Calculated properties

Task: estimate the Boltzmann transport at a constant relaxation time (r2SCAN's bands fitted to HSE06's, with spin-orbit coupling) result for chalcopyrite ZnSiAs2 (space group I-42d) (temperature: 600, bands: hse06, doping: 20).
Answer: S (n-type, 10²⁰ cm⁻³, 600 K, constant τ) -211 μV/K, conductivity effective mass at an electron concentration of 10²⁰ cm⁻³ and 600 K 0.37 mₑ, n-type Nv*K* at 600 K and a carrier density of 10²⁰ cm⁻³ 5.4, power factor S²σ at optimal electron doping at 600 K for a relaxation time of 10 fs 58.0 μW/(cm K²), doping-optimised n-type power factor along the most favourable axis at 600 K for a 10 fs scattering time 58.6 μW/(cm K²) and thermoelectric power factor (PF) anisotropy ratio, best/worst axis, with electron doping optimized for the best axis (T = 600 K) 1.0